Simulation summary

Calculations on TiHfO4 (space group Pmc2_1, no. 26) with DFT-r2SCAN yield a cell volume per atom of 18 A^3/atom.